{"formula": "La2NiGe3", "sg": "P6/mmm", "xc": "DFT (r2SCAN)", "resistivity times mean free path along worst axis [×10⁻¹⁶ Ω m²]": 30.0}
{"formula": "La6Ru2RhAu", "sg": "R3", "xc": "DFT (r2SCAN)", "resistivity times mean free path along worst axis [×10⁻¹⁶ Ω m²]": 37.8}
{"formula": "Zr4GaC2As", "sg": "P-6m2", "xc": "DFT (r2SCAN)", "resistivity times mean free path along worst axis [×10⁻¹⁶ Ω m²]": 56.5}
{"formula": "BaAg3Sn2", "sg": "C2/m", "xc": "DFT (r2SCAN)", "resistivity times mean free path along worst axis [×10⁻¹⁶ Ω m²]": 41.7}
{"formula": "HfTi2Pd4As4", "sg": "Pm", "xc": "DFT (r2SCAN)", "resistivity times mean free path along worst axis [×10⁻¹⁶ Ω m²]": 272}
{"formula": "La2RuInC", "sg": "P4/mmm", "xc": "DFT (r2SCAN)", "resistivity times mean free path along worst axis [×10⁻¹⁶ Ω m²]": 19.3}
{"formula": "ThScZn2Ga2", "sg": "P-3m1", "xc": "DFT (r2SCAN)", "resistivity times mean free path along worst axis [×10⁻¹⁶ Ω m²]": 24.5}
{"formula": "YV2B6", "sg": "P6/mmm", "xc": "DFT (r2SCAN)", "resistivity times mean free path along worst axis [×10⁻¹⁶ Ω m²]": 18.5}
{"formula": "Cu5AuZnGa2", "sg": "Cmc21", "xc": "DFT (r2SCAN)", "resistivity times mean free path along worst axis [×10⁻¹⁶ Ω m²]": 14.2}
{"formula": "Ca4Ag2N", "sg": "I41/amd", "xc": "DFT (r2SCAN)", "resistivity times mean free path along worst axis [×10⁻¹⁶ Ω m²]": 39.3}
{"formula": "LaAuZn", "sg": "Pnma", "xc": "DFT (r2SCAN)", "resistivity times mean free path along worst axis [×10⁻¹⁶ Ω m²]": 28.1}
{"formula": "Ag3Au2In", "sg": "C2/c", "xc": "DFT (r2SCAN)", "resistivity times mean free path along worst axis [×10⁻¹⁶ Ω m²]": 13.4}
{"formula": "TiNiB", "sg": "Cmcm", "xc": "DFT (r2SCAN)", "resistivity times mean free path along worst axis [×10⁻¹⁶ Ω m²]": 48.1}
{"formula": "LaAu6Ga4", "sg": "P-6m2", "xc": "DFT (r2SCAN)", "resistivity times mean free path along worst axis [×10⁻¹⁶ Ω m²]": 18.6}
{"formula": "Sr4AgZn3", "sg": "Pmm2", "xc": "DFT (r2SCAN)", "resistivity times mean free path along worst axis [×10⁻¹⁶ Ω m²]": 39.3}
{"formula": "Ag8Au2Sn", "sg": "C2/m", "xc": "DFT (r2SCAN)", "resistivity times mean free path along worst axis [×10⁻¹⁶ Ω m²]": 13.7}
{"formula": "SrNbO3", "sg": "P4/mbm", "xc": "DFT (r2SCAN)", "resistivity times mean free path along worst axis [×10⁻¹⁶ Ω m²]": 15.5}
{"formula": "La4P2TeS", "sg": "P2/m", "xc": "r2SCAN+rVV10", "resistivity times mean free path along worst axis [×10⁻¹⁶ Ω m²]": 27.6}
{"formula": "triiron aluminide (Fe3Al)", "sg": "P4/mmm", "xc": "DFT (r2SCAN)", "resistivity times mean free path along worst axis [×10⁻¹⁶ Ω m²]": 14.1, "spin polarisation of current [%]": 75}
{"formula": "NaTl3Mn2Br9", "sg": "P-3m1", "xc": "r2SCAN+U+rVV10", "resistivity times mean free path along worst axis [×10⁻¹⁶ Ω m²]": 358, "spin polarisation of current [%]": 100}
{"formula": "Co2GaAl", "sg": "P4/mmm", "xc": "DFT (r2SCAN)", "resistivity times mean free path along worst axis [×10⁻¹⁶ Ω m²]": 30.5}
{"formula": "NiAsP", "sg": "P21/c", "xc": "DFT (r2SCAN)", "resistivity times mean free path along worst axis [×10⁻¹⁶ Ω m²]": 27.6}
{"formula": "Ca2Ni2Si", "sg": "C2/c", "xc": "DFT (r2SCAN)", "resistivity times mean free path along worst axis [×10⁻¹⁶ Ω m²]": 56.5}
{"formula": "Y2ScIn2", "sg": "P4/mbm", "xc": "DFT (r2SCAN)", "resistivity times mean free path along worst axis [×10⁻¹⁶ Ω m²]": 53.0}